compound, case, functional, remark, 1 - p (0 for a specular surface), "excess resistivity × film thickness per surface, thick-film limit [μΩ cm nm]", diffuse scattering cross section per defect [Å²], "ρt (defective) − ρt (clean), scaled to an areal defect density of 1 nm⁻² [μΩ cm nm]"
bcc Mo(100) with one adsorbed H atom per cell, 159 Å² surface cell, PBEsol + Boltzmann transport, the same calculation in r2SCAN missed its lab check; the bare face reconstructs in this cell, 0.658, 8.06, 5.8, 0.72
"Cl adatom on fcc Ir(100), one per surface cell", surface cell area 118 Å², PBEsol + Boltzmann transport, the same calculation in r2SCAN missed its lab check, 0.413, 3.03, 17.7, 1.30